Computed values

spinel MnCo2S4; r2SCAN and HSE06; highest polar LO phonon frequency: 382 1/cm